[r2SCAN+rVV10] isolated Fe atom on defective free-standing ML 1H-MoTe2 (one V_Te, upper Te sublayer), adsorbed from above, 62-atom sheet supercell: highest filled level relative to the vacuum (on the atom's side) = -4.64 eV, lowest empty level relative to the vacuum (on the atom's side) = -4.18 eV
[HSE06 (partly with r2SCAN force constants) + T-matrix and Boltzmann transport] bixbyite diindium trioxide (Ia-3), Pd-on-In substitution (Pd_{In}), In(S6) site, q = +1, without phonon-carrier scattering, n_def = 1e20 cm⁻³ (remark: the same calculation in r2SCAN missed its lab check on dopants that give free carriers; the defect's scattering is probably a little low): mean phonon-defect scattering rate from the force-constant change alone (0.5 THz) = 0.015 ns⁻¹, mean phonon-defect scattering rate from the force-constant change alone (1 THz) = 0.21 ns⁻¹, mean phonon-defect scattering rate from the force-constant change alone (1.5 THz) = 0.93 ns⁻¹, mean phonon-defect scattering rate from the force-constant change alone (2 THz) = 2.8 ns⁻¹, mean phonon-defect scattering rate from the force-constant change alone (3 THz) = 20 ns⁻¹, mean phonon-defect scattering rate from the force-constant change alone (4 THz) = 35 ns⁻¹
[r2SCAN+rVV10] bare Si(001)-2×1 surface, reaction 2 As (top layer) → As2(g) + a dimer vacancy (desorption of a group V dimer) at the two atoms of one dimer (bare As and bare As), surface cell area 2.36 nm² (remark: its electronic state is in doubt): zero-point correction to the reaction energy (to the separated products) = -0.10 eV
[HSE06 + transition-state theory with r2SCAN prefactors] vacant O site in amorphous In–Ga–Zn oxide (In:Ga:Zn = 1:1:4), independent structural model 5 with 156 atoms (remark: a learned potential made the glass; not checked against measurements; corrected for the glass's own relaxation): activation energy of the defect's diffusivity (charge +2, 100 to 400 °C) = 1.39 eV, log10 of the diffusivity's Arrhenius prefactor in cm²/s (charge +2, 100 to 400 °C) = -1.3
[PBEsol (partly with r2SCAN force constants) + T-matrix and Boltzmann transport] zinc-blende indium monophosphide, Sn-on-P substitution (Sn_{P}), N_defect = 1e20 cm^-3, charge state -1, free-carrier scattering omitted (remark: the same calculation in r2SCAN missed its lab check on dopants that give free carriers; the defect's scattering is probably a little low): reduction of the lattice thermal conductivity at 300 K = 59 %, added thermal resistivity at 300 K = 28 m K/kW
[PBEsol (partly with r2SCAN force constants) + T-matrix and Boltzmann transport] zinc-blende GaP (F-43m), interstitial F, charge -1, no free-carrier scattering, 1e20 defects/cm³ (remark: the same calculation in r2SCAN missed its lab check on dopants that give free carriers; the defect's scattering is probably a little low): lattice thermal conductivity at 300 K (free paths limited by boundaries to 20 nm) = 6.39 W/(m K), lattice thermal conductivity at 300 K (free paths limited by boundaries to 100 nm) = 13.7 W/(m K), lattice thermal conductivity at 300 K (free paths limited by boundaries to 1000 nm) = 27.8 W/(m K)
[r2SCAN] amorphous In-Ga-Zn-O (In:Ga:Zn = 3:1:1), In atom (neighbours O at 2.03, 2.03, 2.14, 2.23 and 2.23 Å; nearest metal Ga at 3.05 Å; 2.49 Å from the defect) at an O vacancy (charge +2; the missing O was bonded to 2 In and 2 Zn; nearest metals Zn at 2.2 Å, In at 2.4 Å, In at 2.5 Å, Zn at 2.7 Å and Ga at 3.4 Å) (remark: not checked against measurements; a learned potential made the glass; without the cell's charged background, about 0.2 eV higher per unit of positive charge; with the core hole its sign may differ): initial-state In 1s binding-energy shift (relative to its element's mean in the defect-free film) = 0.35 eV, initial-state In 1s binding-energy shift (relative to the same atom without the defect) = 0.57 eV
[r2SCAN] GaAs (F-43m), in shear on (110) along [001], other stresses relaxed: distance between the Ga-As neighbours that the load stretches most (at 0% shear strain) = 2.455 Å, distance between the Ga-As neighbours that the load stretches most (at 1.4% shear strain) = 2.463 Å, distance between the Ga-As neighbours that the load stretches most (at 3.5% shear strain) = 2.476 Å, distance between the Ga-As neighbours that the load stretches most (at 7% shear strain) = 2.499 Å, distance between the Ga-As neighbours that the load stretches most (at 10.5% shear strain) = 2.525 Å, distance between the Ga-As neighbours that the load stretches most (at 14% shear strain) = 2.557 Å
[HSE06-D3//r2SCAN+rVV10] GaMe3 adsorbed on Si0.5Ge0.5(100)-(2×1), with one H on each dimer atom, coverage 0.82 per nm², intact (remark: not checked against measurements; one random arrangement of the alloy; at best metastable, as a reacted form is lower in r2SCAN+rVV10): adsorption energy (negative if bound) = -0.61 eV
[HSE06//r2SCAN+rVV10] otherwise clean (10-10) surface of β-Si3N4 at an adsorbed HF coverage of 2.3 nm⁻², reaction HF(g) → HF(surface, split or whole), surface unit cell of 1.32 nm² (remark: not checked against measurements; a rebuilt layer, which a real surface needn't reach): mean reaction energy (from zero up to this coverage) = -4.79 eV, mean reaction energy (from 1.5 per nm² up to this coverage) = -4.87 eV
[HSE06 on r2SCAN geometries] elemental silicon (Fd-3m), substitutional Ga on the Si site at the 30° Shockley partial dislocation, Burgers vector 1/6⟨112⟩, line along ⟨110⟩, glide plane (111), core structure: glide set, with its core atoms paired along the line, one defect per 15.4 Å of line (remark: the same calculation in r2SCAN missed its lab check): binding energy to the dislocation (positive if they attract, Fermi level 0.16 eV above the valence band) = 0.34 eV, binding energy to the dislocation (positive if they attract, Fermi level 1.11 eV above the valence band) = 0.27 eV
[optB88-vdW//rev-vdW-DF2] the reaction CH3CNC* → CH3C* + CN* on Ni-terminated δ-Ni2Si(100) (axes b < a < c) (remark: not checked against measurements): reaction energy (each species adsorbed separately) = -0.41 eV
[HSE06] polar orthorhombic (Pca21) ZrO2 with Ca on 9.38% of the cation sites and compensating vacancies on 4.69% of the O sites, zero stress, one Zr29Ca3O61 special quasirandom structure (SQS) (remark: not checked against measurements; the polar phase is strongly distorted): mean optical permittivity = 4.49
[B2GP-PLYP-D3(BJ)//ωB97X-D3(BJ)] the gas-phase dissociative electron attachment e⁻ + CF3COMe → CF3C(O)CH2⁻ + H, parent molecule: 1,1,1-trifluoroacetone (remark: not checked against measurements): thermochemical threshold energy at 0 K = 1.44 eV
[ωB97M-V//ωB97X-D3(BJ)] dissociative electron attachment to gas-phase InHCl2 yielding InHCl⁻ + Cl (remark: not checked against measurements): thermochemical threshold energy at 0 K = 1.76 eV
[r2SCAN+rVV10] layered hexagonal (held flat) Al0.75Sc0.25N with Be on 6.25% of the cation sites and compensating vacancies on 2.08% of the N sites, stress-free, one quasi-random Al33Sc12Be3N47 cell: mean Bader charge of Al = 2.51 e, mean Bader charge of Sc = 1.87 e, mean Bader charge of Be = 1.73 e, mean Bader charge of N = -2.35 e